Simulation summary

compound, case, method, remark, result
"methylated amorphous SiO2 (a model of SiOCH), with 2.8 Si-CH3 and 1.4 OH per nm², carrying the product of O-H* + Ru(tmm)(CO)3 → O-Ru(CO)3(tmm·H)*", "reaction Ru(CO)3(tmm·H)* + H2 → RuH(CO)3(tmm·H)* + H* (with that H on an atom that held the fragment), 1.45 nm² cell", r2SCAN+rVV10, not checked against measurements; one patch of a glass that a learned potential made; the precursor's own reaction is doubtful; the reference surface relaxed to a lower form; the slab may have a lower form; the surface rearranged as it relaxed, "transition-state energy referenced to the reactants at infinite separation 1.24 eV; final-state energy with products adsorbed, relative to reactants at infinite separation 0.18 eV"
amorphous Si3N4 with 4.3 NH2 and 4.3 NH per nm², "reaction N-[C4H8O]* + Hf(OtBu)4 → N-Hf(OtBu)3* + [C4H8O]OtBu* (Hf(OtBu)4 = tetrakis(tert-butoxo)hafnium) at a full inhibitor layer of butanal (bound by butanal → C4H8O*; 0.9 per nm²), 1.16 nm² cell", HSE06-D3(BJ)//r2SCAN+rVV10, not checked against measurements; a higher saddle may lie on the way; an unconfirmed saddle; its edge-sharing tetrahedra may be unusually reactive; one patch of a glass that a learned potential made; the slab has a lower form, transition-state energy referenced to the reactants at infinite separation 1.43 eV
bare W(110) surface, "reaction Hf(MeCp)2Me2 → C14H19Hf* + H* (by C-H scission; Hf(MeCp)2Me2 = dimethylbis(methylcyclopentadienyl)hafnium) at a full inhibitor layer of aniline (bound by aniline → C6H6N* + ½ H2; 2.0 per nm²), less one molecule per cell,, in-plane cell area 1.48 nm²", r2SCAN+rVV10, not checked against measurements; an unconfirmed saddle, "transition-state energy referenced to the reactants at infinite separation -1.10 eV; energy barrier with respect to the adsorbed state 0.28 eV; TS energy on the inhibited surface relative to that on the uninhibited surface, each at its best site 1.50 eV"
bare Cu(111) surface, "reaction CoCp2 → Co(C5H5)* + C5H5* (CoCp2 = bis(cyclopentadienyl)cobalt) at a full inhibitor layer of acetylacetone (enol) (bound by Hacac → C5H7O2* + ½ H2; 2.7 per nm²), less one molecule per cell,, in-plane cell area 1.48 nm²", rev-vdW-DF2//r2SCAN+rVV10, "not checked against measurements; an unconfirmed saddle; the inhibitors move aside, over an unknown barrier", "transition-state energy referenced to the reactants at infinite separation 0.88 eV; energy barrier with respect to the adsorbed state 1.93 eV; TS energy on the inhibited surface relative to that on the uninhibited surface, each at its best site 0.14 eV"
"TiN (100), bare", "reaction RuO4 → RuO3* + O* at a full inhibitor layer of HCOOH (bound by HCOOH → CHO2* + ½ H2; 5.6 per nm²), in-plane cell area 1.78 nm²", r2SCAN+rVV10, not checked against measurements; its electronic state is in doubt, "transition-state energy referenced to the reactants at infinite separation -0.29 eV; TS energy on the inhibited surface relative to that on the uninhibited surface, each at its best site 6.70 eV"
bare Ru(0001) surface, "reaction HfCl4 → HfCl3* + Cl* at a full inhibitor layer of hexafluoroacetylacetone (enol) (bound by Hhfac → C5HO2F6* + ½ H2; 2.5 per nm²), in-plane cell area 1.57 nm²", optB88-vdW//r2SCAN+rVV10, "not checked against measurements; the inhibitors move aside, over an unknown barrier; the top may be a constrained point on the way into the layer", "transition-state energy referenced to the reactants at infinite separation 0.14 eV; TS energy on the inhibited surface relative to that on the uninhibited surface, each at its best site 2.39 eV"
HfO₂ glass, "reaction Hf-O + NH3 → Hf-NH2 + H-O of one molecule with one Hf-O bond, mean from a sample of 3 typical bonds", PBE0-D3(BJ) on r2SCAN+rVV10 geometries, "barely checked against measurements; a learned potential made the glass; probably about 0.2 eV too low, to judge by coupled cluster on molecules; the search is unsure in glasses with a metal; at some sites the attacked bond doesn't fully break", transition state energy E_TS (referenced to the free gas and pristine glass) 2.60 eV
2×1-reconstructed Si(100) with both atoms of each dimer terminated by one H apiece, "reaction Si-H* + MoO2Cl2 → Si-MoO2Cl* + HCl at a full inhibitor layer of butylphosphonic acid (bound by BuPO3H2 + H* → PC4H10O3* + H2; 5.1 per nm²), less one molecule per cell,, in-plane cell area 1.18 nm²", rev-vdW-DF2//r2SCAN+rVV10, "not checked against measurements; a higher saddle may lie on the way; from a constrained structure, not a true saddle; the true top may be higher", "transition-state energy referenced to the reactants at infinite separation 2.16 eV; energy barrier with respect to the adsorbed state 2.87 eV; TS energy on the inhibited surface relative to that on the uninhibited surface, each at its best site 1.45 eV"
amorphous Al₂O₃ film surface with an areal OH density of 7.2/nm², "reaction Mo(MeCp)(CO)2(NO) → Mo(MeCp)(CO)(NO)* + CO (Mo(MeCp)(CO)2(NO) = dicarbonyl(methylcyclopentadienyl)(nitrosyl)molybdenum) at a full inhibitor layer of (dimethylamino)trimethylsilane (bound by SiMe3(NMe2) + H* → SiC3H9* + C2H7N; 2.7 per nm²), less one molecule per cell,, in-plane cell area 1.11 nm²", r2SCAN+rVV10, "not checked against measurements; from a constrained structure, not a true saddle; one patch of a glass that a learned potential made; the slab has a lower form; the true top may be higher", "transition-state energy referenced to the reactants at infinite separation -0.10 eV; energy barrier with respect to the adsorbed state 0.76 eV; TS energy on the inhibited surface relative to that on the uninhibited surface, each at its best site -0.20 eV"